Computed values

According to r2SCAN, a (010) slab of Mn2B (Cmcm) (slab: large) has a r²SCAN adsorption energy of H of -0.62 eV, a r²SCAN adsorption energy of Cl of -2.13 eV and an E_ads(H) − E_ads(Cl) (r2SCAN) of 1.50 eV.
At the r2SCAN level, Ti15TeO32 (P1) shows a magnetization M of 0.00 μB per atom.